Computed values

* 69ZnO–8.6Ga₂O₃–16.1SnO₂–6.3In₂O₃ glass (mol%): r2SCAN+rVV10 (remark: a learned potential made the glass; this method failed its lab check; its conductivities tend to be low) κ_AF at 100 K 0.471 W m-1 K-1, κ_AF at 150 K 0.615 W m-1 K-1, κ_AF at 200 K 0.711 W m-1 K-1, κ_AF at 250 K 0.777 W m-1 K-1, κ_AF at 400 K 0.875 W m-1 K-1, κ_AF at 500 K 0.904 W m-1 K-1
* As₃₁Se₆₉ glass: r2SCAN+rVV10 (remark: a learned potential made the glass; this method failed its lab check; its conductivities tend to be low) κ_AF at 100 K 0.134 W m-1 K-1, κ_AF at 150 K 0.142 W m-1 K-1, κ_AF at 200 K 0.146 W m-1 K-1, κ_AF at 250 K 0.147 W m-1 K-1, κ_AF at 400 K 0.150 W m-1 K-1, κ_AF at 500 K 0.150 W m-1 K-1
* 55.1HfO₂–32.6ZrO₂–12.4Al₂O₃ glass (mol%): r2SCAN+rVV10 (remark: a learned potential made the glass; this method failed its lab check; its conductivities tend to be low) κ_AF at 600 K 1.05 W m-1 K-1
* amorphous Sb15Se75Te10: r2SCAN+rVV10 (remark: a learned potential made the glass; this method failed its lab check; its conductivities tend to be low) κ_AF at 100 K 0.134 W m-1 K-1, κ_AF at 150 K 0.140 W m-1 K-1, κ_AF at 200 K 0.142 W m-1 K-1, κ_AF at 250 K 0.143 W m-1 K-1, κ_AF at 400 K 0.145 W m-1 K-1, κ_AF at 500 K 0.145 W m-1 K-1
* amorphous Si51C28N15H6 at 2.191 g/cm³: r2SCAN+rVV10 (remark: a learned potential made the glass; this method failed its lab check; its conductivities tend to be low) κ_AF at 100 K 0.346 W m-1 K-1, κ_AF at 150 K 0.521 W m-1 K-1, κ_AF at 200 K 0.644 W m-1 K-1, κ_AF at 250 K 0.728 W m-1 K-1, κ_AF at 400 K 0.863 W m-1 K-1, κ_AF at 500 K 0.905 W m-1 K-1
* Ge₄₄In₁₁Se₂₆Te₁₉ glass: r2SCAN+rVV10 (remark: a learned potential made the glass; this method failed its lab check; its conductivities tend to be low) κ_AF at 600 K 0.200 W m-1 K-1
* 57.1ZnO–16.1In₂O₃–18.6SnO₂–8.1Ga₂O₃ glass (mol%): r2SCAN+rVV10 (remark: a learned potential made the glass; this method failed its lab check; its conductivities tend to be low) κ_AF at 600 K 0.927 W m-1 K-1
* 34.2Ga₂O₃–40.3SiO₂–25.5WO₃ glass (mol%): r2SCAN+rVV10 (remark: a learned potential made the glass; this method failed its lab check; its conductivities tend to be low) κ_AF at 100 K 0.325 W m-1 K-1, κ_AF at 150 K 0.417 W m-1 K-1, κ_AF at 200 K 0.475 W m-1 K-1, κ_AF at 250 K 0.516 W m-1 K-1, κ_AF at 400 K 0.587 W m-1 K-1, κ_AF at 500 K 0.612 W m-1 K-1
* amorphous La60Al21Hf19 oxide: r2SCAN+rVV10 (remark: a learned potential made the glass; this method failed its lab check; its conductivities tend to be low) κ_AF at 100 K 0.400 W m-1 K-1, κ_AF at 150 K 0.535 W m-1 K-1, κ_AF at 200 K 0.628 W m-1 K-1, κ_AF at 250 K 0.691 W m-1 K-1, κ_AF at 400 K 0.786 W m-1 K-1, κ_AF at 500 K 0.814 W m-1 K-1
* amorphous Ti74Ba26 oxide: r2SCAN+rVV10 (remark: a learned potential made the glass; this method failed its lab check; its conductivities tend to be low) κ_AF at 100 K 0.391 W m-1 K-1, κ_AF at 150 K 0.546 W m-1 K-1, κ_AF at 200 K 0.660 W m-1 K-1, κ_AF at 250 K 0.743 W m-1 K-1, κ_AF at 400 K 0.880 W m-1 K-1, κ_AF at 500 K 0.924 W m-1 K-1
* amorphous Ge27As19Te54: r2SCAN+rVV10 (remark: a learned potential made the glass; this method failed its lab check; its conductivities tend to be low) κ_AF at 600 K 0.135 W m-1 K-1
* In₁₀S₇₁Se₁₉ glass: r2SCAN+rVV10 (remark: a learned potential made the glass; this method failed its lab check; its conductivities tend to be low) κ_AF at 600 K 0.151 W m-1 K-1
* amorphous Si73Zr20Ca7 oxynitride with 42% N: r2SCAN+rVV10 (remark: a learned potential made the glass; this method failed its lab check; its conductivities tend to be low) κ_AF at 600 K 1.07 W m-1 K-1
* Hf₀.₆₅Zr₀.₃₅O₁.₀₂₁N₀.₆₅₃ glass: r2SCAN+rVV10 (remark: a learned potential made the glass; this method failed its lab check; its conductivities tend to be low) κ_AF at 600 K 0.994 W m-1 K-1
* amorphous Hf67Sc28Al5 oxynitride with 50% N: r2SCAN+rVV10 (remark: a learned potential made the glass; this method failed its lab check; its conductivities tend to be low) κ_AF at 600 K 0.940 W m-1 K-1
* B₅₂N₂₁H₁₇Si₁₀ glass (mass density 1.729 g cm⁻³): r2SCAN+rVV10 (remark: a learned potential made the glass; this method failed its lab check; its conductivities tend to be low) κ_AF at 100 K 0.312 W m-1 K-1, κ_AF at 150 K 0.465 W m-1 K-1, κ_AF at 200 K 0.588 W m-1 K-1, κ_AF at 250 K 0.684 W m-1 K-1, κ_AF at 400 K 0.864 W m-1 K-1, κ_AF at 500 K 0.930 W m-1 K-1
* Sb₅₁Ge₁₇Se₂₆Te₆ glass: r2SCAN+rVV10 (remark: a learned potential made the glass; this method failed its lab check; its conductivities tend to be low) κ_AF at 100 K 0.159 W m-1 K-1, κ_AF at 150 K 0.166 W m-1 K-1, κ_AF at 200 K 0.169 W m-1 K-1, κ_AF at 250 K 0.170 W m-1 K-1, κ_AF at 400 K 0.172 W m-1 K-1, κ_AF at 500 K 0.172 W m-1 K-1
* 78.8HfO₂–21.2Al₂O₃ glass (mol%): r2SCAN+rVV10 (remark: a learned potential made the glass; this method failed its lab check; its conductivities tend to be low) κ_AF at 100 K 0.365 W m-1 K-1, κ_AF at 150 K 0.524 W m-1 K-1, κ_AF at 200 K 0.653 W m-1 K-1, κ_AF at 250 K 0.752 W m-1 K-1, κ_AF at 400 K 0.920 W m-1 K-1, κ_AF at 500 K 0.975 W m-1 K-1
* Ge₂₈Si₂₃Se₄₉ glass: r2SCAN+rVV10 (remark: a learned potential made the glass; this method failed its lab check; its conductivities tend to be low) κ_AF at 600 K 0.184 W m-1 K-1
* amorphous Si88N12 at 2.424 g/cm³: r2SCAN+rVV10 (remark: a learned potential made the glass; this method failed its lab check; its conductivities tend to be low) κ_AF at 600 K 0.863 W m-1 K-1
* Si₁₁Te₈₉ glass: r2SCAN+rVV10 (remark: a learned potential made the glass; this method failed its lab check; its conductivities tend to be low) κ_AF at 100 K 0.122 W m-1 K-1, κ_AF at 150 K 0.125 W m-1 K-1, κ_AF at 200 K 0.127 W m-1 K-1, κ_AF at 250 K 0.128 W m-1 K-1, κ_AF at 400 K 0.128 W m-1 K-1, κ_AF at 500 K 0.129 W m-1 K-1
* 59SnO₂–15.6Ga₂O₃–13.9SiO₂–11.6ZnO glass (mol%): r2SCAN+rVV10 (remark: a learned potential made the glass; this method failed its lab check; its conductivities tend to be low) κ_AF at 600 K 0.887 W m-1 K-1
* 80.8ZnO–15.5WO₃–3.6In₂O₃ glass (mol%): r2SCAN+rVV10 (remark: a learned potential made the glass; this method failed its lab check; its conductivities tend to be low) κ_AF at 100 K 0.427 W m-1 K-1, κ_AF at 150 K 0.543 W m-1 K-1, κ_AF at 200 K 0.620 W m-1 K-1, κ_AF at 250 K 0.673 W m-1 K-1, κ_AF at 400 K 0.753 W m-1 K-1, κ_AF at 500 K 0.777 W m-1 K-1
* Si₉₂O₈ glass (mass density 2.261 g cm⁻³): r2SCAN+rVV10 (remark: a learned potential made the glass; this method failed its lab check; its conductivities tend to be low) κ_AF at 100 K 0.454 W m-1 K-1, κ_AF at 150 K 0.596 W m-1 K-1, κ_AF at 200 K 0.676 W m-1 K-1, κ_AF at 250 K 0.723 W m-1 K-1, κ_AF at 400 K 0.783 W m-1 K-1, κ_AF at 500 K 0.799 W m-1 K-1
* Sb₂₈Ge₂₄Se₂₅Te₂₃ glass: r2SCAN+rVV10 (remark: a learned potential made the glass; this method failed its lab check; its conductivities tend to be low) κ_AF at 100 K 0.146 W m-1 K-1, κ_AF at 150 K 0.153 W m-1 K-1, κ_AF at 200 K 0.156 W m-1 K-1, κ_AF at 250 K 0.157 W m-1 K-1, κ_AF at 400 K 0.158 W m-1 K-1, κ_AF at 500 K 0.159 W m-1 K-1
* amorphous Zr56Hf44 oxide: r2SCAN+rVV10 (remark: a learned potential made the glass; this method failed its lab check; its conductivities tend to be low) κ_AF at 100 K 0.440 W m-1 K-1, κ_AF at 150 K 0.627 W m-1 K-1, κ_AF at 200 K 0.765 W m-1 K-1, κ_AF at 250 K 0.864 W m-1 K-1, κ_AF at 400 K 1.02 W m-1 K-1, κ_AF at 500 K 1.07 W m-1 K-1
* 73.4HfO₂–14.6La₂O₃–12Ta₂O₅ glass (mol%): r2SCAN+rVV10 (remark: a learned potential made the glass; this method failed its lab check; its conductivities tend to be low) κ_AF at 100 K 0.392 W m-1 K-1, κ_AF at 150 K 0.532 W m-1 K-1, κ_AF at 200 K 0.638 W m-1 K-1, κ_AF at 250 K 0.714 W m-1 K-1, κ_AF at 400 K 0.837 W m-1 K-1, κ_AF at 500 K 0.875 W m-1 K-1
* Si₆₂N₃₂H₆ glass (mass density 2.383 g cm⁻³): r2SCAN+rVV10 (remark: a learned potential made the glass; this method failed its lab check; its conductivities tend to be low) κ_AF at 600 K 0.917 W m-1 K-1
* 87SiO₂–7.3Al₂O₃–5.6La₂O₃ glass (mol%): r2SCAN+rVV10 (remark: a learned potential made the glass; the cells have voids; this method failed its lab check; its conductivities tend to be low) κ_AF at 600 K 0.992 W m-1 K-1
* 67.4HfO₂–16.3La₂O₃–9.3SiO₂–7BaO glass (mol%): r2SCAN+rVV10 (remark: a learned potential made the glass; this method failed its lab check; its conductivities tend to be low) κ_AF at 600 K 0.794 W m-1 K-1
* amorphous Hf66Nb34 oxide: r2SCAN+rVV10 (remark: a learned potential made the glass; this method failed its lab check; its conductivities tend to be low) κ_AF at 100 K 0.390 W m-1 K-1, κ_AF at 150 K 0.538 W m-1 K-1, κ_AF at 200 K 0.651 W m-1 K-1, κ_AF at 250 K 0.735 W m-1 K-1, κ_AF at 400 K 0.876 W m-1 K-1, κ_AF at 500 K 0.922 W m-1 K-1
* 41.5Ta₂O₅–46.2SiO₂–6.2Al₂O₃–6.2La₂O₃ glass (mol%): r2SCAN+rVV10 (remark: a learned potential made the glass; this method failed its lab check; its conductivities tend to be low) κ_AF at 600 K 0.725 W m-1 K-1